Compound; Case; Theory; Remark; Base-10 logarithm of the per-site reverse rate constant in s⁻¹ at 300 °C and unit coverages
the reaction Si2H6* + F* → SiH3SiH2* + HF* on Mo(110) precovered with 7.1 F per nm²; 1.12 nm² cell; harmonic transition-state theory on optB88-vdW//rev-vdW-DF2; "the same calculation in rev-vdW-DF2 missed its lab check on clean surfaces' barriers; the layer rearranges into a higher form than its reference, and a lower one may exist; an adsorbed state may be short-lived; an adsorbate has partly split"; 1.5